Computed values

r2SCAN+rVV10 run on Ba₂Sc₂Bi₂As (I4/mmm) finished: mean Bader basin volume (Ba) = 32.8 Å³, mean Bader basin volume (Sc) = 13.1 Å³, mean Bader basin volume (Bi) = 54.5 Å³, mean Bader basin volume (As) = 30.6 Å³
r2SCAN run on Mg₂Ag₂Au (C2/m) finished: mean Bader basin volume (Mg) = 6.2 Å³, mean Bader basin volume (Ag) = 23.5 Å³, mean Bader basin volume (Au) = 28.8 Å³
r2SCAN run on Sr₂NiPt₃Ge₄ (P4̄m2) finished: mean Bader basin volume (Sr) = 17.5 Å³, mean Bader basin volume (Ni) = 15.7 Å³, mean Bader basin volume (Pt) = 24.5 Å³, mean Bader basin volume (Ge) = 17.0 Å³
r2SCAN run on L21 Ni₂MnSi finished: mean Bader basin volume (Ni) = 11.6 Å³, mean Bader basin volume (Mn) = 9.7 Å³, mean Bader basin volume (Si) = 12.6 Å³
r2SCAN run on HfTiRu (Amm2) finished: mean Bader basin volume (Hf) = 16.1 Å³, mean Bader basin volume (Ti) = 11.8 Å³, mean Bader basin volume (Ru) = 22.6 Å³
r2SCAN+rVV10 run on C₂₄H₁₆CuF₆O₄ (P1̄) finished: mean Bader basin volume (Cu) = 11.0 Å³, mean Bader basin volume (H) = 6.7 Å³, mean Bader basin volume (C) = 8.9 Å³, mean Bader basin volume (O) = 14.2 Å³, mean Bader basin volume (F) = 15.5 Å³
r2SCAN run on Y₄PdGa₃ (Pmm2) finished: mean Bader basin volume (Y) = 17.6 Å³, mean Bader basin volume (Pd) = 31.0 Å³, mean Bader basin volume (Ga) = 29.0 Å³
r2SCAN run on trilead tetraoxide (Pbam) finished: mean Bader basin volume (Pb) = 20.9 Å³, mean Bader basin volume (O) = 14.2 Å³
r2SCAN run on aluminium trifluoride (Cmcm) finished: mean Bader basin volume (Al) = 3.0 Å³, mean Bader basin volume (F) = 13.5 Å³
r2SCAN run on VFe3Co (P21/m) finished: mean Bader basin volume (V) = 10.2 Å³, mean Bader basin volume (Fe) = 12.3 Å³, mean Bader basin volume (Co) = 12.4 Å³
r2SCAN run on YPd₂Au₈ (C2/m) finished: mean Bader basin volume (Y) = 13.1 Å³, mean Bader basin volume (Pd) = 15.7 Å³, mean Bader basin volume (Au) = 18.9 Å³
r2SCAN+rVV10 run on C₁₇H₂₆N₂O₉ (P1) finished: mean Bader basin volume (C) = 7.3 Å³, mean Bader basin volume (H) = 5.9 Å³, mean Bader basin volume (O) = 16.3 Å³, mean Bader basin volume (N) = 12.9 Å³
r2SCAN+rVV10 run on Y₆InSi₂Se₃ (C2/m) finished: mean Bader basin volume (Y) = 16.4 Å³, mean Bader basin volume (In) = 36.9 Å³, mean Bader basin volume (Si) = 34.6 Å³, mean Bader basin volume (Se) = 32.4 Å³
r2SCAN run on Sc₄CoIr (C2/c) finished: mean Bader basin volume (Sc) = 13.3 Å³, mean Bader basin volume (Co) = 25.4 Å³, mean Bader basin volume (Ir) = 39.4 Å³
r2SCAN+rVV10 run on C18H20B2F6MnN12Sb (P-1) finished: mean Bader basin volume (Mn) = 7.7 Å³, mean Bader basin volume (Sb) = 8.2 Å³, mean Bader basin volume (B) = 1.9 Å³, mean Bader basin volume (C) = 11.1 Å³, mean Bader basin volume (N) = 10.9 Å³, mean Bader basin volume (H) = 6.7 Å³
r2SCAN run on Ba2MgIn2 (C2/m) finished: mean Bader basin volume (Ba) = 33.7 Å³, mean Bader basin volume (Mg) = 14.3 Å³, mean Bader basin volume (In) = 50.6 Å³
r2SCAN run on ZrCuP (P4/nmm) finished: mean Bader basin volume (Zr) = 14.7 Å³, mean Bader basin volume (Cu) = 11.3 Å³, mean Bader basin volume (P) = 18.6 Å³
r2SCAN+rVV10 run on In12Bi3Sb (P4/mmm) finished: mean Bader basin volume (In) = 25.9 Å³, mean Bader basin volume (Bi) = 32.2 Å³, mean Bader basin volume (Sb) = 31.5 Å³
r2SCAN run on post-perovskite CaRhO₃ finished: mean Bader basin volume (Ca) = 10.7 Å³, mean Bader basin volume (Rh) = 11.0 Å³, mean Bader basin volume (O) = 11.3 Å³
r2SCAN run on Sr₄ScTi₃O₁₂ (Im3̄m) finished: mean Bader basin volume (Sr) = 16.0 Å³, mean Bader basin volume (Sc) = 7.7 Å³, mean Bader basin volume (Ti) = 6.6 Å³, mean Bader basin volume (O) = 13.0 Å³
r2SCAN run on Mg₄GeSi (R3̄m) finished: mean Bader basin volume (Mg) = 7.2 Å³, mean Bader basin volume (Ge) = 49.6 Å³, mean Bader basin volume (Si) = 49.7 Å³
r2SCAN run on Zr₂S₃ (C2/m) finished: mean Bader basin volume (Zr) = 13.1 Å³, mean Bader basin volume (S) = 25.4 Å³
r2SCAN run on MgRh₂P (Pnma) finished: mean Bader basin volume (Mg) = 5.3 Å³, mean Bader basin volume (Rh) = 18.6 Å³, mean Bader basin volume (P) = 14.6 Å³
r2SCAN run on CuAlTeSe (Cc) finished: mean Bader basin volume (Cu) = 16.2 Å³, mean Bader basin volume (Al) = 7.5 Å³, mean Bader basin volume (Te) = 40.4 Å³, mean Bader basin volume (Se) = 33.4 Å³